Relaxed structures from a DFT study of interstitial Al at the C core of the 90° Shockley partial in SiC (F-43m)

They can include metastable forms and reference structures, such as a clean host or a free molecule. Learned potentials proposed many of the starting structures, and made any amorphous part.

The defect in the dipole's cell (AlC288Si288, charge +2, net moment 1 μB), relaxed in r2SCAN:
577
Lattice="15.0888 -15.1411 0.0158 16.9147 15.1411 -0.0209 0 0 12.3218" pbc="T T T"
C 8.444 -7.882 0.011
C 19.138 -7.87 0.005
Si 15.607 -7.259 0.007
Si 20.907 -7.257 0.005
C 15.635 -5.37 0.009
C 20.927 -5.38 0.012
Si 22.7 -4.791 0.027
Si 6.601 -4.692 0.008
Si 17.417 -4.747 0.01
C 17.504 -2.858 0.013
C 22.752 -2.893 0.035
C 27.868 -2.928 0.009
C 6.525 -2.804 0.003
C 12.185 -2.826 0.002
Si 2.881 -2.195 0.007
Si 14.017 -2.202 0.008
Si 19.283 -2.249 0.017
C 19.457 -0.353 0.022
C 2.623 -0.309 0.029
C 14.272 -0.318 0.009
Si 21.233 0.201 0.046
Si 0.824 0.32 0
Si 16.058 0.317 0.004
Si 6.052 0.362 0.015
C 27.273 2.149 -0.003
C 16.273 2.206 0.003
C 11.07 2.347 -0.006
Si 18.065 2.842 0.006
Si 12.82 2.898 0.003
C 18.153 4.729 0.002
C 23.547 4.704 0.026
C 12.867 4.764 0.007
Si 25.365 5.344 0.003
Si 14.627 5.376 0.004
Si 19.94 5.36 0.008
C 9.342 7.247 -0.003
C 19.968 7.25 -0.001
C 14.639 7.253 0.004
Si 11.106 7.852 0.017
Si 16.401 7.886 -0.002
Si 21.753 7.895 0.004
C 11.087 9.72 0.042
C 16.369 9.771 -0.008
C 21.732 9.789 -0.008
Si 12.84 10.344 0.004
Si 18.132 10.407 -0.011
Si 14.496 12.898 -0.018
Si 10.906 0.502 0.14
Si 23.568 2.829 0.139
Si 24.528 -2.339 0.16
C 25.077 -0.502 0.589
Si 8.808 0.507 1.167
C 26.612 -0.499 1.309
C 9.406 -2.734 1.448
C 13.061 -12.937 1.54
Si 14.826 -12.295 1.546
C 14.742 -10.407 1.546
C 20.033 -10.366 1.531
Si 11.142 -9.8 1.549
Si 16.512 -9.773 1.547
C 11.13 -7.888 1.543
C 16.491 -7.887 1.546
C 21.778 -7.881 1.54
Si 12.932 -7.254 1.547
Si 18.261 -7.256 1.547
C 12.961 -5.355 1.548
C 18.287 -5.373 1.548
C 7.549 -5.298 1.544
Si 9.367 -4.66 1.507
Si 26.979 -2.34 1.549
Si 11.329 -2.153 1.529
C 22.123 -0.393 1.517
Si 30.209 0.31 1.515
C 3.264 2.228 1.531
C 13.644 2.217 1.545
C 18.952 2.194 1.539
C 8.447 2.321 1.467
Si 26.292 2.735 1.55
Si 15.417 2.849 1.547
Si 4.986 2.904 1.515
Si 10.198 2.948 1.526
C 15.495 4.734 1.544
C 20.848 4.701 1.538
C 26.247 4.666 1.532
C 10.22 4.798 1.539
Si 6.699 5.401 1.509
Si 11.988 5.381 1.545
Si 17.269 5.368 1.543
C 17.292 7.256 1.539
C 22.666 7.256 1.545
Si 13.751 7.868 1.546
Si 19.07 7.892 1.539
C 13.722 9.744 1.546
C 19.044 9.784 1.532
Si 15.472 10.389 1.534
Si 20.822 10.433 1.531
C 15.385 12.275 1.522
Si 17.124 12.927 1.521
C 16.909 14.818 1.519
Si 23.548 -7.295 1.552
Si 7.546 -7.225 1.556
C 23.544 -5.443 1.561
Si 20.06 -4.764 1.553
Si 25.296 -4.843 1.621
Si 14.763 -4.734 1.551
C 20.135 -2.876 1.55
C 3.828 -2.814 1.551
C 14.86 -2.841 1.556
Si 21.907 -2.293 1.57
Si 16.665 -2.213 1.556
Si 5.613 -2.143 1.566
C 5.34 -0.257 1.612
C 11.745 -0.301 1.592
C 16.872 -0.322 1.558
Si 3.488 0.343 1.561
Si 13.483 0.326 1.566
Si 18.66 0.307 1.562
Si 20.781 2.805 1.558
Si 22.648 5.348 1.575
C 11.991 7.244 1.555
C 25.269 -2.993 1.704
C 24.389 2.109 1.655
Si 23.896 0.229 1.843
C 9.085 -0.277 2.892
Si 8.598 -2.103 3.02
C 29.297 -0.338 3.002
Si 27.431 0.263 2.952
Si 7.578 2.949 3.016
C 7.581 4.804 3.044
Si 14.479 12.911 3.05
C 15.721 -12.928 3.085
Si 17.472 -12.286 3.09
C 12.056 -10.422 3.083
C 17.398 -10.403 3.086
Si 13.843 -9.781 3.085
Si 19.153 -9.762 3.082
C 8.443 -7.884 3.09
C 13.825 -7.888 3.085
C 19.133 -7.889 3.085
Si 15.61 -7.258 3.086
Si 20.896 -7.278 3.083
Si 10.24 -7.228 3.081
C 15.642 -5.368 3.087
C 20.903 -5.418 3.09
C 10.254 -5.304 3.069
Si 22.669 -4.854 3.096
Si 12.077 -4.704 3.088
Si 17.426 -4.741 3.089
Si 6.653 -4.634 3.09
C 22.675 -3.025 3.095
C 17.523 -2.851 3.089
C 27.859 -2.907 3.093
C 12.155 -2.807 3.1
C 6.647 -2.67 3.089
Si 2.874 -2.198 3.086
Si 14.007 -2.194 3.099
Si 19.309 -2.233 3.091
C 2.634 -0.308 3.086
C 14.268 -0.309 3.125
C 19.521 -0.339 3.079
Si 0.839 0.322 3.069
Si 10.854 0.347 3.093
Si 16.062 0.322 3.11
Si 21.316 0.259 3.053
C 21.659 2.15 3.099
C 11.012 2.238 3.062
C 16.279 2.21 3.087
C 27.256 2.162 3.053
C 5.823 2.353 3.068
Si 18.075 2.846 3.087
Si 29.049 2.822 3.054
Si 12.785 2.855 3.08
C 12.846 4.735 3.085
C 18.157 4.734 3.082
C 23.546 4.683 3.12
Si 25.357 5.335 3.081
Si 9.343 5.4 3.075
Si 14.616 5.361 3.084
Si 19.949 5.359 3.084
C 14.632 7.241 3.084
C 9.34 7.255 3.084
C 19.979 7.26 3.076
Si 11.109 7.845 3.1
Si 16.397 7.88 3.08
Si 21.769 7.913 3.081
C 11.096 9.7 3.124
C 16.366 9.765 3.074
C 21.763 9.83 3.071
Si 12.835 10.351 3.089
Si 18.13 10.404 3.071
C 18.035 12.292 3.061
Si 6.016 0.503 3.214
Si 23.535 2.763 3.185
Si 24.358 -2.355 3.255
C 23.844 -0.512 3.701
Si 8.105 0.513 4.252
C 22.309 -0.507 4.418
C 26.753 -0.381 4.522
C 13.048 -12.94 4.614
Si 14.82 -12.3 4.623
C 14.74 -10.41 4.625
C 20.032 -10.363 4.631
Si 11.159 -9.776 4.623
Si 16.51 -9.775 4.626
C 11.142 -7.872 4.619
C 16.49 -7.888 4.626
C 21.78 -7.879 4.624
Si 18.26 -7.258 4.625
Si 23.548 -7.286 4.64
Si 7.545 -7.225 4.63
Si 12.939 -7.247 4.624
C 12.97 -5.353 4.623
C 18.286 -5.377 4.628
C 23.547 -5.428 4.647
C 7.549 -5.301 4.629
Si 20.059 -4.773 4.628
Si 9.364 -4.661 4.621
Si 14.772 -4.732 4.627
C 20.134 -2.894 4.629
C 3.811 -2.832 4.62
C 14.877 -2.842 4.629
C 9.398 -2.736 4.619
Si 21.905 -2.338 4.617
Si 26.972 -2.278 4.618
Si 16.685 -2.209 4.63
Si 5.578 -2.144 4.626
C 16.921 -0.32 4.633
Si 3.426 0.335 4.644
Si 18.72 0.311 4.62
Si 30.171 0.307 4.563
C 3.257 2.228 4.62
C 13.632 2.222 4.626
C 18.946 2.202 4.625
C 8.438 2.323 4.551
Si 15.416 2.849 4.625
Si 20.766 2.821 4.622
Si 26.354 2.814 4.621
Si 4.981 2.91 4.62
Si 10.192 2.903 4.601
C 15.493 4.734 4.625
C 20.841 4.717 4.626
C 26.285 4.714 4.612
C 10.215 4.77 4.612
Si 6.7 5.4 4.596
Si 11.983 5.369 4.627
Si 17.27 5.366 4.622
Si 22.645 5.354 4.636
C 11.989 7.235 4.636
C 17.292 7.252 4.62
C 22.664 7.263 4.623
Si 13.75 7.863 4.625
Si 19.07 7.884 4.618
C 13.723 9.738 4.622
C 19.042 9.775 4.61
Si 15.469 10.392 4.611
Si 20.817 10.425 4.609
C 15.379 12.283 4.595
Si 17.121 12.929 4.597
C 16.901 14.822 4.579
Si 25.306 -4.832 4.677
C 25.284 -2.975 4.723
Si 11.285 -2.154 4.654
C 5.168 -0.284 4.681
C 11.559 -0.269 4.699
Si 13.412 0.34 4.656
C 24.567 2.143 4.715
Si 25.011 0.256 4.903
C 7.826 -0.284 5.961
C 10.271 -5.327 6.149
Si 8.318 -2.136 6.092
C 19.626 -0.342 6.116
C 29.374 -0.341 6.115
Si 21.507 0.251 6.056
Si 27.587 0.261 6.059
C 21.7 2.151 6.137
C 27.282 2.159 6.146
C 5.875 2.257 6.144
Si 29.062 2.833 6.142
Si 7.588 2.936 6.104
C 7.58 4.793 6.13
Si 18.132 10.407 6.149
C 18.038 12.295 6.14
Si 14.484 12.903 6.133
C 15.714 -12.928 6.166
Si 17.465 -12.285 6.17
C 12.061 -10.413 6.164
C 17.398 -10.398 6.167
Si 13.846 -9.776 6.166
Si 19.151 -9.743 6.163
C 8.445 -7.877 6.171
C 13.826 -7.883 6.166
C 19.139 -7.869 6.166
Si 15.612 -7.255 6.167
Si 20.908 -7.256 6.164
Si 10.246 -7.235 6.159
C 15.644 -5.364 6.169
C 20.929 -5.38 6.171
Si 22.702 -4.791 6.186
Si 6.601 -4.691 6.168
Si 12.089 -4.714 6.162
Si 17.43 -4.738 6.168
C 22.758 -2.901 6.188
C 27.857 -2.92 6.153
C 6.525 -2.803 6.165
C 12.188 -2.824 6.163
C 17.534 -2.847 6.169
Si 2.881 -2.195 6.168
Si 14.021 -2.199 6.167
Si 19.33 -2.23 6.161
C 2.623 -0.309 6.19
C 14.275 -0.315 6.167
Si 0.823 0.321 6.159
Si 16.065 0.321 6.156
Si 6.053 0.362 6.176
C 16.277 2.21 6.166
C 11.069 2.348 6.156
Si 18.075 2.844 6.16
Si 23.551 2.78 6.177
Si 12.819 2.9 6.165
C 18.154 4.73 6.166
C 23.552 4.695 6.172
C 12.867 4.766 6.168
Si 25.362 5.345 6.151
Si 9.344 5.39 6.151
Si 14.627 5.377 6.165
Si 19.946 5.351 6.163
C 9.34 7.248 6.163
C 19.97 7.246 6.163
C 14.639 7.254 6.165
Si 11.107 7.848 6.178
Si 16.401 7.886 6.159
Si 21.754 7.898 6.158
C 11.088 9.711 6.199
C 16.369 9.772 6.152
C 21.732 9.792 6.152
Si 12.835 10.349 6.158
Si 24.532 -2.331 6.307
Si 10.903 0.504 6.303
C 25.075 -0.501 6.689
Si 8.808 0.509 7.33
C 26.607 -0.498 7.447
C 9.407 -2.732 7.609
Si 18.709 0.301 7.648
C 8.447 2.322 7.629
C 13.059 -12.937 7.698
Si 14.825 -12.295 7.706
C 14.743 -10.406 7.706
C 20.034 -10.364 7.692
Si 11.148 -9.795 7.703
Si 16.512 -9.771 7.707
C 11.134 -7.884 7.703
C 16.494 -7.885 7.707
C 21.778 -7.876 7.703
Si 12.935 -7.251 7.706
Si 18.265 -7.252 7.707
Si 23.546 -7.287 7.717
Si 7.549 -7.22 7.711
C 12.964 -5.352 7.708
C 18.293 -5.369 7.71
C 23.543 -5.43 7.729
C 7.55 -5.296 7.705
Si 20.068 -4.758 7.711
Si 9.368 -4.657 7.666
Si 14.768 -4.732 7.709
C 20.152 -2.869 7.711
C 3.828 -2.814 7.712
C 14.868 -2.839 7.712
Si 21.932 -2.281 7.717
Si 26.981 -2.337 7.695
Si 11.331 -2.151 7.689
Si 16.678 -2.212 7.703
Si 5.612 -2.143 7.727
C 22.182 -0.38 7.674
C 16.903 -0.321 7.687
Si 3.487 0.344 7.722
Si 13.484 0.328 7.722
Si 30.196 0.31 7.657
C 3.264 2.229 7.692
C 13.644 2.219 7.705
C 18.969 2.189 7.701
Si 26.308 2.746 7.68
Si 20.798 2.792 7.677
Si 4.986 2.906 7.677
Si 10.197 2.949 7.688
Si 15.418 2.85 7.705
C 15.495 4.735 7.705
C 20.857 4.692 7.711
C 26.255 4.675 7.688
C 10.22 4.798 7.702
Si 6.699 5.405 7.671
Si 11.988 5.381 7.707
Si 17.27 5.369 7.702
Si 22.649 5.362 7.695
C 11.991 7.245 7.717
C 17.293 7.256 7.701
C 22.667 7.264 7.7
Si 13.75 7.87 7.706
Si 19.07 7.891 7.698
C 13.72 9.746 7.702
C 19.045 9.784 7.693
Si 15.47 10.392 7.691
Si 20.822 10.434 7.691
C 15.381 12.277 7.675
Si 17.12 12.928 7.677
C 16.901 14.819 7.672
Si 25.301 -4.846 7.774
C 25.281 -3.005 7.844
C 5.34 -0.257 7.773
C 11.745 -0.3 7.752
C 24.411 2.141 7.754
Si 23.985 0.263 7.932
C 9.086 -0.277 9.054
Si 21.21 0.167 9.146
Si 27.446 0.251 9.094
C 15.72 -12.927 9.245
C 12.054 -10.426 9.244
C 17.4 -10.401 9.247
Si 13.843 -9.783 9.245
Si 19.155 -9.758 9.243
C 13.823 -7.89 9.246
C 19.137 -7.882 9.246
Si 15.609 -7.26 9.247
Si 20.902 -7.266 9.245
Si 10.246 -7.222 9.24
C 15.639 -5.371 9.248
C 10.257 -5.301 9.23
Si 12.079 -4.703 9.247
Si 17.422 -4.747 9.248
C 17.514 -2.858 9.247
C 27.864 -2.909 9.247
Si 19.295 -2.257 9.246
Si 2.873 -2.198 9.245
Si 8.598 -2.103 9.181
C 19.455 -0.36 9.211
C 2.631 -0.308 9.244
C 29.306 -0.339 9.156
Si 0.835 0.322 9.225
Si 16.073 0.319 9.249
C 11.013 2.238 9.223
C 16.282 2.207 9.243
C 27.245 2.152 9.209
C 5.823 2.354 9.229
Si 18.074 2.84 9.235
Si 29.052 2.818 9.213
Si 12.785 2.855 9.24
Si 23.598 2.908 9.199
Si 7.578 2.951 9.177
C 12.846 4.735 9.246
C 18.16 4.73 9.241
C 7.581 4.806 9.205
Si 9.343 5.403 9.237
Si 14.616 5.362 9.244
Si 19.948 5.362 9.238
Si 25.383 5.359 9.231
C 14.631 7.242 9.244
C 9.34 7.259 9.246
C 19.979 7.26 9.237
Si 16.397 7.881 9.24
Si 21.769 7.914 9.239
C 16.365 9.767 9.233
C 21.764 9.829 9.232
Si 12.837 10.35 9.246
Si 18.128 10.405 9.23
C 18.032 12.293 9.22
Si 14.484 12.911 9.206
Si 17.472 -12.285 9.251
C 8.449 -7.874 9.251
C 20.912 -5.397 9.255
Si 22.678 -4.815 9.265
Si 6.653 -4.633 9.251
C 22.696 -2.952 9.277
C 12.157 -2.806 9.258
C 6.647 -2.67 9.25
Si 14.01 -2.194 9.254
C 14.277 -0.31 9.275
Si 10.856 0.347 9.254
C 21.708 2.119 9.3
C 23.556 4.744 9.267
Si 11.11 7.848 9.262
C 11.096 9.704 9.285
Si 24.42 -2.333 9.38
Si 6.016 0.504 9.375
C 24.291 -0.447 9.626
Si 8.105 0.513 10.412
Al 22.917 1.054 10.647
C 26.885 -0.404 10.723
Si 30.177 0.304 10.724
C 8.438 2.323 10.712
C 16.903 14.822 10.739
C 13.044 -12.943 10.776
Si 14.82 -12.302 10.784
C 14.738 -10.412 10.787
C 20.033 -10.361 10.792
Si 11.162 -9.782 10.785
Si 16.509 -9.776 10.787
C 11.138 -7.879 10.78
C 16.488 -7.89 10.788
C 21.781 -7.873 10.785
Si 12.937 -7.251 10.785
Si 18.258 -7.26 10.787
Si 23.55 -7.278 10.8
Si 7.547 -7.223 10.793
C 12.966 -5.357 10.783
C 18.279 -5.381 10.791
C 23.55 -5.414 10.809
C 7.549 -5.301 10.79
Si 20.049 -4.775 10.795
Si 25.308 -4.821 10.839
Si 9.364 -4.661 10.782
Si 14.767 -4.736 10.787
C 20.11 -2.9 10.8
C 3.811 -2.833 10.78
C 14.869 -2.846 10.788
C 9.399 -2.736 10.779
Si 21.877 -2.326 10.812
Si 27.007 -2.304 10.791
Si 11.287 -2.154 10.813
Si 16.671 -2.216 10.789
Si 5.577 -2.144 10.787
C 21.867 -0.487 10.772
C 5.166 -0.283 10.841
C 16.897 -0.326 10.788
Si 3.425 0.335 10.804
Si 13.419 0.338 10.812
Si 18.675 0.301 10.782
C 3.257 2.229 10.781
C 13.633 2.219 10.785
C 18.942 2.193 10.782
Si 15.415 2.845 10.782
Si 20.73 2.843 10.793
Si 26.386 2.802 10.781
Si 4.982 2.911 10.78
Si 10.193 2.903 10.761
C 15.493 4.731 10.784
C 20.84 4.719 10.786
C 26.272 4.697 10.774
C 10.216 4.77 10.771
Si 6.701 5.404 10.756
Si 11.983 5.37 10.788
Si 17.269 5.364 10.781
Si 22.64 5.363 10.807
C 11.989 7.237 10.798
C 17.291 7.252 10.779
C 22.664 7.262 10.786
Si 13.75 7.864 10.786
Si 19.068 7.886 10.778
C 13.723 9.739 10.783
C 19.04 9.776 10.77
Si 15.47 10.392 10.772
Si 20.816 10.424 10.77
C 15.38 12.283 10.756
Si 17.122 12.929 10.757
C 25.296 -2.953 10.886
C 11.564 -0.27 10.857
C 24.529 2.143 10.905
Si 25.198 0.167 11.104
C 7.826 -0.284 12.121
C 15.714 -12.929 12.327
Si 17.465 -12.286 12.331
C 12.057 -10.418 12.327
C 17.398 -10.399 12.328
Si 13.845 -9.779 12.329
Si 19.151 -9.744 12.325
C 13.822 -7.887 12.327
Si 10.245 -7.238 12.323
C 10.269 -5.33 12.31
Si 12.086 -4.717 12.324
Si 8.318 -2.136 12.253
C 29.409 -0.345 12.295
Si 27.644 0.257 12.271
C 21.697 2.115 12.272
C 5.875 2.257 12.305
Si 29.064 2.832 12.309
Si 7.588 2.936 12.264
C 7.58 4.793 12.29
Si 9.345 5.389 12.31
C 18.038 12.295 12.302
